compound & space group & system & theory & remark & result \\
\hline
CClBrI⁻ + Br dissociation channel of electron attachment to an isolated CClBr2I molecule & - & - & B2GP-PLYP-D3(BJ)//ωB97X-D3(BJ) & not checked against measurements & 0 K thermochemical limit for the reaction 0.01 eV \\
HfO2 & Pca21 & Be on Hf's site & hybrid DFT (HSE06) & this charge state isn't settled & nearest-neighbor Be-O distance (charge state +2) 1.62 Å; off-center displacement of Be (charge state +2) 0.94 Å; nearest-neighbor Be-O distance (charge state +1) 1.58 Å; off-center displacement of Be (charge state +1) 0.98 Å; nearest-neighbor Be-O distance (charge state 0) 1.62 Å; off-center displacement of Be (charge state 0) 0.81 Å \\
a 4-atom Mo cluster on monolayer 1T-PtSe2 & - & lowest form found, unreacted with the surface & DFT (PBEsol) & the same calculation in r2SCAN+rVV10 missed its lab check; rests on an intact structure that is metastable against reacting with the surface; the program warned about an electronic state; the heaped form may be barely stable, or a saddle & binding energy per atom relative to isolated adatoms (positive = bound) 1.73 eV; adatom detachment energy (one atom, final state an isolated adatom) 2.35 eV \\
the gas-phase reaction MoO(NEt2)4 → MoO(NEt2)3 + NEt2 & - & - & PBE0-D3(BJ) & - & R(Mo-N_LG) in the reactant, LG = leaving group 2.033 Å; total bond order to the leaving ligand (Wiberg-Mayer analysis) 0.83; relaxed force constant of the bond that breaks 248 N/m; Bader charge of the leaving ligand in the reactant -0.38 e; De to unrelaxed fragments 258 kJ/mol \\
OH-terminated amorphous SiO2 (4.1 OH nm⁻²) & - & reaction [C4H10O3P]* + Mo(CO)6 → [C4H10O3P]Mo(CO)5* + CO at a full inhibitor layer of butylphosphonic acid (bound by BuPO3H2 + OH* → PC4H10O3* + H2O; 3.4 per nm²), simulation cell cross-section 1.45 nm² & r2SCAN+rVV10 & not checked against measurements; an unconfirmed saddle; one patch of a glass that a learned potential made; the slab has a lower form & apparent barrier (transition state vs. separated reactants) 0.65 eV; reaction barrier from the adsorbed state 1.47 eV \\
a-Si3N4 (NH2 areal density = 4.3 nm⁻², NH areal density = 4.3 nm⁻²) & - & etch step (*N)3Si(NH2) + HF(g) + HF(g) → (*N)2SiF(NH2) + *NH + HF(g) (HF breaking the Si-N back bond, with a second HF as the proton's relay), scission of the 1.77 Å bond at the Si with starting Si-N bonds of 1.72, 1.75, 1.77 and 1.77 Å, in-plane cell area 1.16 nm² & r2SCAN+rVV10 & not checked against measurements; its edge-sharing tetrahedra may be unusually reactive; one patch of a glass that a learned potential made; one site of one small amorphous model; the surface is metastable, as it has a lower form & relative energy of the separated products (separated reactants = 0) -1.23 eV \\
gas-phase dissociation Ru(MeCp)(dmpd) → Ru(dmpd) + MeCp & - & dmpd: 2,4-dimethylpentadienyl & PBE0-D3(BJ)//ωB97X-D3(BJ) & not checked against measurements & bond dissociation energy at 0 K 5.22 eV \\
amorphous multicomponent oxide with In, Ga and Zn cations in a mole ratio of 2:1:1 & - & In atom (with a share of the trapped electrons; neighbours O at 2.10, 2.17, 2.24 and 2.35 Å; nearest metal In at 2.91 Å; 3.29 Å from the defect) at interstitial H (charge -1; as a hydroxyl; nearest metals Zn at 2.4 Å, Ga at 2.9 Å, In at 2.9 Å, In at 2.9 Å and In at 3.0 Å) & HSE06 ΔSCF on r2SCAN geometries & not checked against measurements; a learned potential made the glass; it may ionize in a larger cell; metals trap two of the electrons, and in HSE06 such forms are almost never as stable as charge +1; without the cell's charged background, about 0.2 eV higher per unit of positive charge & In 3d core-level binding energy shift relative to the In average in the defect-free film -0.66 eV \\
glassy Ga2O3 & - & Ga atom (neighbours O at 1.86, 1.89, 1.89, 1.97 and 2.04 Å; nearest metal Ga at 2.93 Å; 2.09 Å from the defect) at an O vacancy (charge +2; the missing O was bonded to 3 Ga; nearest metals Ga at 2.1 Å, Ga at 2.1 Å, Ga at 2.3 Å, Ga at 2.7 Å and Ga at 3.1 Å) & r2SCAN ΔSCF & not checked against measurements; a learned potential made the glass; without the cell's charged background, about 0.2 eV higher per unit of positive charge & Ga 2p core-level binding energy shift relative to the Ga average in the defect-free film 0.29 eV \\
Cl-terminated Si(001)-(2×1) under −3.0% biaxial strain & - & reaction H2(g) + Cl* → H* + HCl(g) (exchange with a surface group; the two bonds swap partners) at a surface Si atom, periodic surface cell, 2.22 nm² & transition-state theory on rev-vdW-DF2//r2SCAN+rVV10 & not checked against measurements & log10 r (r in s⁻¹ per free site), from the gas phase at 1 Torr and 400 °C -11.0; log10 r (r in s⁻¹ per free site), from the gas phase at 1 Torr and 600 °C -7.5; log10 r (r in s⁻¹ per free site), from the gas phase at 1 Torr and 800 °C -5.3; log10 r (r in s⁻¹ per free site), from the gas phase at 1 Torr and 1000 °C -3.8 \\
silylation channel of the gas-phase SnCl4 + Si2H6 reaction leading to Sn(SiH3)Cl3 + SiH3Cl & - & - & ωB97X-D3(BJ) & - & activation entropy ΔS‡ at 298 K and 1 bar for the singlet pathway from isolated reactants -158.8 J/(mol K); zero-point energy correction to the activation enthalpy from separated reactants (singlet pathway) 7.0 kJ/mol \\
one Mn atom on free-standing monolayer GaS with one S vacancy in the upper face & - & where it lands from below & r2SCAN+rVV10 & this method missed its lab check & Δz from the sheet mid-plane (positive upward) -4.01 Å \\
GaAs (F-43m) with 6.25% of the As atoms replaced by Te (1.4×10²¹ cm⁻³) & - & periodic dopants in the neutral charge state, lattice vectors of the r2SCAN-relaxed undoped host, spin-orbit effects omitted & TASK on r2SCAN geometries & the same calculation in HSE06 missed its lab check; the sampled k-points may miss some valleys & absorption-edge upshift ΔE (undoped host + jellium, same electron concentration n) 0.876 eV; optical mass of the pristine host at the same free-electron density with compensating jellium 0.237 m_0; unscreened plasma energy ħω_p of the undoped host at the same electron density in jellium 2.83 eV \\
bare α-Al2O3 (0001) substrate & - & N atom (bonded to 2 C and Zr) of intact adsorbed ZrCp(NMe2)3, adsorption density 0.73 nm⁻² & r2SCAN+rVV10 & partly dissociated, with a bond stretched by over 18%; at best metastable, as a reacted form is lower & shortest N–C bond length 1.44 Å; largest bonded N–C distance 1.45 Å; r(N-Zr) 2.03 Å; height relative to the topmost heavy atom of the surface before adsorption 2.9 Å \\
zinc-blende gallium monoarsenide & #216 & Ni_{Ga} center, defect charge -1, spin magnetic moment 2 μB & DFT (r2SCAN) & - & shortest Ni–As distance around Ni (×4) 2.36 Å; Ni–As stretching force constant for the 4 nearest As neighbors 5.4 eV/Å² \\
gaseous OsMe4 & - & name: tetramethylosmium & ωB97M-V without VV10//ωB97X-D3(BJ) & not checked against measurements & average static electronic dipole polarizability 14.9 Å^3 \\